Simulation summary

DFT-r2SCAN gives 1T-HfTe2 [P-3m1] a cell volume per atom of 33 Å³/atom. DFT-r2SCAN predicts that hexagonal elpasolite Cs2NaGaF6 has a r2SCAN-BTE phonon thermal conductivity at 300 K, maximised over all directions of 1.24 W m⁻¹ K⁻¹.